Simulation summary

InB3P4 (No. 115)
functional: MACE-MPA-0 (machine-learned potential)
elastic constant C44: 33.40 GPa
Poisson's ratio (Hill average): 0.329
Vickers hardness (empirical estimate): 6.268 GPa
longitudinal speed of sound in a polycrystal: 6.456 km/s
transverse speed of sound in a polycrystal: 3.258 km/s
elastic Debye temperature: 447.1 K

MgLi2SnTe4 (No. 82)
functional: DD-r2SCANH
calculated smallest direct gap: 2.656 eV

NbWSe4 (Cm)
functional: rVV10
bulk modulus: 52 GPa

Cs2NaInH6 (No. 225)
functional: r2SCAN+D3(BJ)
remark: without LO-TO splitting
top optical phonon: 1362 cm-1

MgPd5 (No. 65), +2.4% biaxial (001) strain at constant perpendicular cell length
functional: DFT-PBEsol
density of states within about 0.2 eV of the Fermi level: 1.107 states/eV per atom
energy relative to the unstrained cell: 17.73 meV/atom
mean in-plane stress, positive in tension: 7.439 GPa

HfSeTe (No. 156)
functional: r2SCAN+D3(BJ)
lattice constant a: 3.854 Å
lattice constant c: 19.55 Å
density: 7.625 g/cm³
mean distance to the nearest neighbour: 2.762 Å
shortest distance from Te to its first shell of neighbours: 2.858 Å
longest distance from Te to its first shell of neighbours: 2.880 Å

Ca5Sb2OTe (P4/mmm)
functional: DFT-HSE06
energy of formation: -1.75 eV/atom

TiPdSi (No. 186)
functional: DFT-r2SCAN
remark: doubtful
resistivity from phonons at 300 K (in the basal plane): 45.41 μΩ cm
resistivity from phonons at 300 K (along c): 114.1 μΩ cm
electron-phonon coupling constant λ: 0.278
electrons' mean free path at 300 K: 14.99 nm

TaPd5 (No. 65)
functional: SevenNet-l3i5 (machine-learned potential)
energy of formation: -0.41 eV/atom

K2AgOI (No. 123)
functional: TASK
mean electron mass: 0.37 m_e

TaTiGe2Si2 (No. 38)
functional: PET-MAD-S 1.6 (machine-learned potential)
volume: 15.0 Å³/atom

HfTiBS (P63mc)
functional: MACE-MPA-0 (machine-learned potential)
energy of formation: -1.13 eV/atom